formula  case  method  remark  result
HfO$_2$(-111) (monoclinic, clean surface)  Cl atom (bonded to Si; Cl-Si 2.12 Å) of intact adsorbed SiCl4, at a coverage of 0.76/nm²  PBEsol ΔSCF on r²SCAN+rVV10 geometries  not checked against measurements; at best metastable, as a reacted form is lower  Cl 2p3/2 core-electron binding energy shift (ΔCEBE) relative to Cl bound to Si in an isolated SiCl$_4$ molecule -2.88 eV
(101)-oriented α-cristobalite SiO$_2$ with a single-silanol surface concentration of 4.9 × 10¹⁴ cm⁻²  Cl atom (bonded to Al; accepting 2 H bonds from O) of intact adsorbed AlMe2Cl, at a coverage of 0.61/nm²  PBEsol ΔSCF on r²SCAN+rVV10 geometries  not checked against measurements  core-level Cl 2p3/2 binding-energy shift (relative to Cl bonded to Al in gaseous AlMe2Cl) -0.71 eV
(2×2)-O_hcp/Ru(0001) at θ_O = 0.25  Cl atom (in Cl4Mo; bonded to Mo) of reacted MoCl5 (split into Cl4Mo (on Ru) and Cl (on Ru)), at a coverage of 0.99/nm²  RPBE ΔSCF on r²SCAN+rVV10 geometries  not checked against measurements; other products may be lower  BE(Cl 2p3/2) + Φ(adsorbate-free surface) − BE(Cl 2p3/2, Cl bonded to H in HCl gas) -4.92 eV
Mo(110)-(2×1)-O (θ = 1/2, 3-fold hollow sites)  Cl atom (bonded to 3 Mo of the surface) of reacted MoCl5 (split into Cl4Mo (on Mo and O) and Cl (on Mo)), at a coverage of 0.89/nm²  r²SCAN ΔSCF on r²SCAN+rVV10 geometries  not checked against measurements; other products may be lower  BE(Cl 2p3/2) + Φ(adsorbate-free surface) − BE(Cl 2p3/2, Cl bonded to H in HCl gas) -3.45 eV; initial-state contribution to the Cl 2p3/2 core-level shift relative to Cl bonded to H in gas-phase HCl, with the work function of the adsorbate-free surface added 0.86 eV; final-state component ΔE$_{final}$ of the Cl 2p3/2 shift from Cl bonded to H in HCl gas, after addition of the work function of the surface without adsorbate -4.31 eV
amorphous InGaZnO4 with 6.9 OH per nm²  Cl atom (bonded to B) of intact adsorbed BCl3, coverage 0.86 per nm²  r²SCAN ΔSCF on r²SCAN+rVV10 geometries  not checked against measurements; one small patch, and a learned potential made the glass; the surface is metastable, as it has a lower form; a bond of the surface opens  Cl 2p3/2 core-electron binding energy shift (ΔCEBE) relative to Cl bound to B in an isolated BCl$_3$ molecule -2.81 eV; initial-state component of the Cl 2p3/2 binding energy shift with respect to Cl bound to B in gaseous BCl$_3$ -1.57 eV; screening term in ΔE$_B$(Cl 2p3/2) relative to B-bound Cl in BCl$_3$(g) -1.24 eV
clean (0001)-oriented α-Al$_2$O$_3$ surface  Cl atom (in Cl2HSi; bonded to Si, and to Al of the surface; one of 2 alike) of reacted SiHCl3 (split into Cl2HSi (on Al and O) and Cl (on Al)), at a coverage of 0.73/nm²  PBEsol ΔSCF on r²SCAN+rVV10 geometries  not checked against measurements; other products may be lower  Cl 2p3/2 core-electron binding energy shift (ΔCEBE) relative to Cl bound to Si in an isolated SiHCl$_3$ molecule -0.73 eV